Calculated properties

crystal & space group & system & theory & result \\
\hline
Mg$_{5}$ZnO$_{6}$ & C2/m, no. 12 & strained +3% in shear between [001] and [010] & DFT (PBEsol) & strain energy 2.295 meV/atom; shear stress τ 2.604 GPa \\
In$_{2}$Al$_{3}$P$_{3}$As$_{2}$ & R3m, no. 160 & biaxially strained by +2.4% in the (0001) plane, cell otherwise fixed & PET-OMAD-S (machine-learned potential) & strain energy 13.37 meV/atom; average in-plane stress (tensile positive) 3.635 GPa \\
Si7Ge4Sn3 & Cm & +3.6% biaxial strain in the (010) plane, other dimensions held & GFN1-xTB (tight binding) & strain energy 30.98 meV/atom; average in-plane stress (tensile positive) 5.063 GPa \\
cubic BaTiO$_{3}$ & Pm-3m, no. 221 & [111] axis strained uniaxially by +1% & PET-MAD-S 1.6 (machine-learned potential) & strain energy 1.169 meV/atom; axial stress under uniaxial loading (tensile positive) 2.943 GPa \\